When a neutral As vacancy (site 3 of 3) in Ca2Pd3AuAs4 in P-4m2 (40-atom cell, from the pure elements) is calculated with PBEsol (remark: doubtful: it relaxed to a cell whose proportions differ from the given one's by over 8%), the E_f is 2.1 eV.
We ran rev-vdW-DF2 on AlSiTe in C2/m, no. 12 and found that its bulk modulus B0 is 33 GPa.